LAK on r²SCAN geometries run on amorphous InGaZnO4 (cooled at 3 K/ps), In atom (bonded to 6 O; 3.94 Å from the defect) at interstitial H (charge -1; as H on metal; nearest metals Ga at 1.6 Å, Zn at 1.8 Å, Zn at 2.5 Å, Ga at 2.6 Å and Zn at 2.7 Å) (remark: such values missed their lab check, which had only other elements; a learned potential made the glass; usually not the lowest form at this charge) finished: ¹¹⁵In NMR quadrupolar coupling parameter C_Q = -260 MHz